Simulation summary

- bcc Mo symmetric tilt Σ9 (114)/[1-10] GB with Mn solute, one solute per 0.84 nm² of GB, occupying the Mo site that is most compressed: r2SCAN (remark: this method missed its lab check) solute segregation energy, referenced to a substitutional site in bulk Mo (negative values favour segregation) -0.61 eV
- phosphorus segregated at the Mo(001)∥TiN(001) coincidence interface, most open Mo site substituted (one solute per 0.79 nm²), 8:9 commensurate cells, misorientation 45°, TiN strains -0.7% and -0.7%: r2SCAN (remark: not checked against measurements; an idealized interface, with no sites tried inside the TiN) solute segregation energy, referenced to a substitutional site in bulk Mo (negative values favour segregation) -0.01 eV